Task: estimate the HSE06 with spin–orbit coupling result for holes in TlInS<sub>2</sub> (space group No. 166).
Answer: Seebeck coefficient (1e+18 cm⁻³ doping, 900 K) 585 uV/K, Seebeck coefficient (1e+19 cm⁻³ doping, 900 K) 394 uV/K, Seebeck coefficient (1e+20 cm⁻³ doping, 900 K) 204 uV/K and Seebeck coefficient (1e+21 cm⁻³ doping, 900 K) 87 uV/K

Task: estimate the HSE06 with spin–orbit coupling result for holes in TaNb<sub>3</sub>V<sub>4</sub>O<sub>20</sub> (space group No. 6).
Answer: Seebeck coefficient (1e+18 cm⁻³ doping, 900 K) 785 uV/K, Seebeck coefficient (1e+19 cm⁻³ doping, 900 K) 587 uV/K, Seebeck coefficient (1e+20 cm⁻³ doping, 900 K) 389 uV/K and Seebeck coefficient (1e+21 cm⁻³ doping, 900 K) 193 uV/K

Q: What does HSE06 with spin–orbit coupling give for holes in Ca<sub>4</sub>MgS<sub>5</sub> (space group No. 71)?
A: The Seebeck coefficient (1e+18 cm⁻³ doping, 900 K) is 697 uV/K, the Seebeck coefficient (1e+19 cm⁻³ doping, 900 K) is 499 uV/K, the Seebeck coefficient (1e+20 cm⁻³ doping, 900 K) is 305 uV/K and the Seebeck coefficient (1e+21 cm⁻³ doping, 900 K) is 133 uV/K.

Q: What does r2SCAN with spin–orbit coupling give for holes in Ag<sub>5</sub>BiSe<sub>4</sub> (space group No. 71) (remark: The undoped crystal's own electrons and holes change the coefficient by 10 μV/K or more up to 10¹⁹ per cm³ at 300 K, up to 10²⁰ at 600 K and up to 10²⁰ at 900 K, and the second set's often at heavier doping and lower temperature too. Those values, of which some even have their sign reversed, hang on the gap, and on giving electrons and holes the same relaxation time. r2SCAN usually makes a gap too narrow. HSE06 gives these bands a gap of 0.43 eV)?
A: The Seebeck coefficient (1e+18 cm⁻³ doping, 900 K) is -18 uV/K, the Seebeck coefficient (1e+19 cm⁻³ doping, 900 K) is -9 uV/K, the Seebeck coefficient (1e+20 cm⁻³ doping, 900 K) is 77 uV/K and the Seebeck coefficient (1e+21 cm⁻³ doping, 900 K) is 82 uV/K.

Task: estimate the HSE06 with spin–orbit coupling result for holes in Zn<sub>3</sub>O(SO<sub>4</sub>)<sub>2</sub> (space group No. 11).
Answer: Seebeck coefficient (1e+18 cm⁻³ doping, 900 K) 746 uV/K, Seebeck coefficient (1e+19 cm⁻³ doping, 900 K) 548 uV/K, Seebeck coefficient (1e+20 cm⁻³ doping, 900 K) 350 uV/K and Seebeck coefficient (1e+21 cm⁻³ doping, 900 K) 158 uV/K

Q: What does r2SCAN with spin–orbit coupling give for holes in α-SnSe (space group No. 62) (remark: The undoped crystal's own electrons and holes change the coefficient by 10 μV/K or more up to 10¹⁸ per cm³ at 900 K, and the second set's often at heavier doping and lower temperature too. Those values hang on the gap, and on giving electrons and holes the same relaxation time. r2SCAN usually makes a gap too narrow. HSE06 gives these bands a gap of 1.01 eV)?
A: The Seebeck coefficient (1e+18 cm⁻³ doping, 900 K) is 348 uV/K, the Seebeck coefficient (1e+19 cm⁻³ doping, 900 K) is 453 uV/K, the Seebeck coefficient (1e+20 cm⁻³ doping, 900 K) is 266 uV/K and the Seebeck coefficient (1e+21 cm⁻³ doping, 900 K) is 105 uV/K.

Q: What does HSE06 with spin–orbit coupling give for electrons in CsLuW<sub>2</sub>O<sub>8</sub> (space group No. 13) (remark: The electrons are so heavy that they may hop rather than move in bands, which the calculation assumes)?
A: The Seebeck coefficient (1e+18 cm⁻³ doping, 900 K) is -770 uV/K, the Seebeck coefficient (1e+19 cm⁻³ doping, 900 K) is -572 uV/K, the Seebeck coefficient (1e+20 cm⁻³ doping, 900 K) is -373 uV/K and the Seebeck coefficient (1e+21 cm⁻³ doping, 900 K) is -169 uV/K.

Task: estimate the r2SCAN with spin–orbit coupling result for holes in ScRhTe (space group F-43m) (remark: The undoped crystal's own electrons and holes change the coefficient by 10 μV/K or more up to 10¹⁹ per cm³ at 900 K, and the second set's often at heavier doping and lower temperature too. Those values hang on the gap, and on giving electrons and holes the same relaxation time. r2SCAN usually makes a gap too narrow. HSE06 gives these bands a gap of 0.91 eV).
Answer: Seebeck coefficient (1e+18 cm⁻³ doping, 900 K) 263 uV/K, Seebeck coefficient (1e+19 cm⁻³ doping, 900 K) 391 uV/K, Seebeck coefficient (1e+20 cm⁻³ doping, 900 K) 223 uV/K and Seebeck coefficient (1e+21 cm⁻³ doping, 900 K) 94 uV/K